DFT results

The O interstitial in c-BN was studied in DFT-HSE06, where its distance from the O atom to its nearest neighbour, N (charge +1) equals 1.27 Å, its distance from the O atom to its nearest neighbour, N (charge 0) equals 1.30 Å and its distance from the O atom to its nearest neighbour, B (charge -2) equals 1.47 Å.
Within harmonic transition-state theory on rev-vdW-DF2, the dissociation of adsorbed SiHF2 into adsorbed SiF2 and H on Ru(0001) (remark: this method missed its lab check on barriers) is found to have a log10 of the backward rate constant in s⁻¹ (300 °C, per site at unit coverages) of 12.2.
An isolated 0.25 nm thick (110) slab of Cu in Fm-3m, #225 (2-atomic-layer film with current flowing along [001] at 300 K) was studied in PBEsol on rescaled r2SCAN geometries (remark: not checked against measurements), where its ballistic conductance per width (Fermi level shifted by -0.2 eV) equals 4.04 G₀/nm, its ballistic conductance per width (Fermi level shifted by -0.1 eV) equals 4.27 G₀/nm, its ballistic conductance per width (Fermi level shifted by +0.1 eV) equals 4.60 G₀/nm and its ballistic conductance per width (Fermi level shifted by +0.2 eV) equals 4.76 G₀/nm.
the splitting of SiH3OCH3* into CH3O* and SiH3* on the TaSi2(10-12) surface with silicon as the outermost layer was studied in r2SCAN+rVV10//rev-vdW-DF2 (remark: the same calculation in rev-vdW-DF2 missed its lab check), where its activation barrier from the adsorbed reactant equals 0.17 eV and its energy of the transition state relative to the gas-phase reactant equals -1.12 eV.